First-principles data

formula  space group  case  functional  remark  result
ZnN6  C2  -  HSE06  -  length of lattice vector a 11.17 Å; lattice parameter b 5.748 Å; unit-cell parameter c 7.231 Å; mass density 2.379 g/cm^3; mean NN distance 1.281 Å; conventional-cell β 116.0 degrees
Hf3TiBi2As2  P-6m2  -  PBEsol  -  formation energy -0.67 eV/atom
Ta2NiBr12  P-1  -  rVV10  doubtful  hole effective mass (harmonic mean over directions) 1.248 m_e
SnIn  P-6m2  -  r2SCAN  -  density of electronic states g(E) within roughly 0.2 eV on either side of the Fermi level 0.502 states/eV per atom
C14N2H6SeS  P1  under 4.5 GPa pressure  rVV10  -  lowest zone-centre optic mode frequency (negative when imaginary) 64.25 cm⁻¹
C40H42  P-1  at 1 GPa  r2SCAN+D3(BJ)  -  conduction-band effective mass 2.70 m_e
ordered KBr0.8I0.2  C2/m  -  r2SCAN  -  conduction-band effective mass 0.38 m_e
CoLiNa2H6  Fm-3m  -  PET-OMat-S (machine-learned potential)  -  G_VRH 30.24 GPa; E_Hill 72.56 GPa; elastic stiffness constant C11 70.07 GPa; elastic stiffness constant C12 25.40 GPa; elastic stiffness constant C44 37.04 GPa; isotropic Poisson ratio (VRH) 0.200
C6H16ClN  P31c  under 1.5 GPa pressure  r2SCAN+D3(BJ)  -  relative change in volume ΔV/V_0 -8.386 %
Ge4Si3C  R3m  -1.5% equibiaxial strain in (11-20)  PBEsol  -  volume per atom 18.5 Å^3/atom
MnAu3Ga  P21/m  spins alternating (010) planes  PBEsol  -  mass density 14.79 g/cm^3; mean NN distance 2.735 Å
C12H16CdN2S8  C2/m  +1.6% equibiaxial strain in (010)  LDA  doubtful  hole effective mass (harmonic mean over directions) 3.093 m_e
K2BaIrO4  I-4m2  +2% biaxial strain in the (001) plane, other dimensions held  r2SCAN  -  largest atomic spin magnetic moment 1.676 μ_B; E_strain 7.752 meV/atom; avg. in-plane stress (+ = tension) 3.639 GPa
HgPb2S2Cl2  C2/m  +1% equibiaxial strain in (001)  PBEsol  doubtful: it relaxed to a cell whose proportions differ from the given one's by over 8%  hole effective mass (harmonic mean over directions) 2.685 m_e; E_strain 0.977 meV/atom; avg. in-plane stress (+ = tension) 0.602 GPa
SnCu3Pt4  I4/mmm  -  PBEsol  without LO-TO splitting  highest-frequency Γ mode without LO–TO splitting 226 cm⁻¹
AlZn4Ca2Si3  C222  -  PBEsol  -  incompressibility 73 GPa